gaseous CrOCl, name: chlorooxochromium
functional: ωB97M-V//ωB97X-D3(BJ)
Cr 3d share of the extra electron's orbital in the relaxed anion: 44 %
O 2p share of the extra electron's orbital in the relaxed anion: 43 %
share of the extra electron's orbital in the relaxed anion that lies outside the free atoms' occupied shells: 9 %
root-mean-square radius of the extra electron's orbital in the relaxed anion: 1.4 Å

the gas-phase dissociative electron attachment e⁻ + CBr2I2 → CBr2I⁻ + I
functional: CCSD(T)//ωB97X-D3(BJ)
remark: not checked against measurements
thermochemical threshold energy at 0 K: -0.80 eV